Calculated properties

r²SCAN run on Ba2SnN2 (Cmce) finished: DOS at the Fermi level (SOC included) = 0.07 per eV per atom
r²SCAN run on La2RhCuGe2 (P-6m2) finished: main component V_zz of the EFG tensor at La = -7.76 ×10²¹ V/m², η of the EFG at La = 0.00, absolute value of eQV_zz/h at the lanthanum nucleus = 38.7 MHz, maximum lanthanum nuclear quadrupole resonance (NQR) frequency = 8.29 MHz, main component V_zz of the EFG tensor at Rh = 8.79 ×10²¹ V/m², η of the EFG at Rh = 0.00